With DFT-r2SCAN, we obtain for Sc3ZnC (No. 63) a bulk modulus K of 83 GPa.
Calculations on Sr2CuO2ClI (No. 107) with SevenNet-l3i5 (machine-learned potential) yield an elastic stiffness constant C44 of 3.66 GPa, a polycrystalline Poisson's ratio ν (Hill average) of 0.261, a polycrystalline longitudinal elastic wave velocity v_l of 2.999 km/s, a transverse wave speed c_T in a polycrystalline solid of 1.705 km/s and a Θ_D (elastic) of 199.7 K.